At the LAK on r²SCAN geometries level, a Zn atom (bonded to 4 O at 1.87 to 2.07 Å) in InGaZnO4 with an amorphous structure (pristine structure from quench run 7) (remark: such values missed their lab check; a learned potential made the glass; the sign means little, as η is near 1) shows a ⁶⁷Zn quadrupolar coupling constant C_Q of 23.7 MHz.